| formula | space group | case | functional | remark | result |
|---|---|---|---|---|---|
| HgP2 | P63/mmc | - | HSE06+D3 | - | volume 22.6 Å³ per atom |
| Ti2MoPd | P4/mmm | - | revTPSS | - | density of states within about 0.2 eV of the Fermi level 0.699 states/eV per atom; mean Fermi velocity 3.283 10⁵ m/s |
| orthorhombic TiHf₂VO₈ | C222 | lattice parameters set to TiHf₂NbO₈ values | r²SCAN | - | spin polarisation near the Fermi level 98.90 %; largest spin moment on one atom 0.907 μB |
| hexagonal TaW₃Se₈ | P6̄m2 | +2% [112̄0] uniaxial strain, lateral dimensions fixed | r2SCAN+D3(BJ) | - | mean distance to the nearest neighbour 2.544 Å; shortest distance from W to its first shell of neighbours 2.536 Å; longest distance from W to its first shell of neighbours 2.550 Å |
| tetragonal Fe₆SnSi | P4/mmm | uniaxial [110] strain of +3.6% | GGA-PBEsol | - | mean transverse strain -1.584 % |
| orthorhombic NbWCu₂Al₄ | C222 | C222 ordered phase | HSE | doubtful: it includes the strain energy of another functional's geometry | energy of formation -0.10 eV per atom |
| KTlCa2Br6 | R3 | on the lattice of KTlPb2Br6 | sX-LDA | - | calculated band gap 4.77 eV |
| Hf2InC MAX phase | P63/mmc | -1% uniaxial strain along [1-100] | vdW-DF2 | - | density of states within about 0.2 eV of the Fermi level 0.254 states/eV per atom |
| rhombohedral Ta₂Ru₅ | R3̄m | - | r²SCAN | - | energy of formation 0.13 eV per atom |
| tetragonal RbMgCuTe₂ | I4̄m2 | - | PET-MAD-S 1.6 (machine-learned potential) | - | volume 29.8 Å³ per atom |
| monoclinic CaPdSi | P2₁/c | - | GGA-PBEsol | - | bulk modulus 74 GPa |
| AgNi3Al4 | P4/mmm | - | GGA-PBEsol | - | density of states within about 0.2 eV of the Fermi level 0.334 states/eV per atom; shear modulus (Hill average) 64.69 GPa; Young's modulus (Hill average) 170.6 GPa; elastic constant C11 196.0 GPa; elastic constant C12 136.4 GPa; elastic constant C13 135.9 GPa |